O vacancy with added 2 H near the interface of orthorhombic Hf0.5Zr0.5O2(100) on amorphous SiO2, 0.7 Å into the orthorhombic Hf0.5Zr0.5O2 from interface 1
functional: HISS
remark: one site in one model; shallow levels aren't counted; the passivant doesn't stay bonded at the defect; its depth differs with its charge
stable charge state (E$_F$ at VBM of orthorhombic Hf$_{0.5}$Zr$_{0.5}$O$_2$): 4 e
preferred charge state with E$_F$ at the bottom of the conduction band of orthorhombic Hf$_{0.5}$Zr$_{0.5}$O$_2$: 0.00 e